Calculated properties

We ran r2SCAN on Cu47PdGe6 [P-6] and found that its net moment is 0.00 μB/atom.

When CeLiRbO3 [Cmcm] is calculated with r2SCAN, the volume is 16.4 Å³/atom.

When MnTe2 [P-3m1] is calculated with r2SCAN+U, the net moment is 1.06 μB/atom.

When the (10-1) face of TiCr2O5 [C2/c] is calculated with r2SCAN, the adsorption energy of whole NH3 in r2SCAN is -1.62 eV.

When VSi2 [I4/mmm] is calculated with r2SCAN, the energy of formation is -0.38 eV/atom. When VSi2 (P6222) is measured, the formation enthalpy is -30 kcal/mol (298 K).

We ran r2SCAN+rVV10 on InRb3Sb2 [Ibam] and found that its density is 4.01 g/cm³, its energy above competing phases is -3 meV/atom and its cohesive energy is 2.35 eV/atom.

We ran r2SCAN on the (100) face of W2Cs3Si2N8 [Pmm2] and found that its surface energy is 0.70 J/m2.

We ran r2SCAN+U on MoCu2O4 [I41/a] and found that its density is 3.58 g/cm³ and its energy above competing phases is 158 meV/atom.